Calculated properties

Formula & Space group & Case & lab value & Method & Remark & Formation energy [eV per atom] \\
\hline
TiSTe & R-3m & - & - & HSE06+D3(BJ) & doubtful: it includes the strain energy of another functional's geometry & -1.19 \\
Mo₈AlCdGe₂C₄ & Imm2 & - & - & SOGGA11 & doubtful: it includes the strain energy of another functional's geometry & -0.22 \\
Zr6SnBi2 & P-62m & - & - & HSE06 & doubtful: it includes the strain energy of another functional's geometry & -0.50 \\
FeRhPdZn & F-43m & - & - & r2SCAN+rVV10 & - & -0.36 \\
Al₂SiO₅ & Cmcm & - & Al2SiO5 (sillimanite, Pnma): formation enthalpy = -3.3342 eV/atom (298.15 K) & BEEF-vdW & doubtful: it includes the strain energy of another functional's geometry & -2.87 \\
Fe₄CoGa₂ & R3̄m & - & - & PBEsol & - & -0.15 \\
HRhS₂ & Pmn2₁ & free-standing 2D crystal, 1 ML & - & rVV10 & - & -0.37 \\
LiRuO₃ & R3̄c & - & - & PBEsol & - & -1.35 \\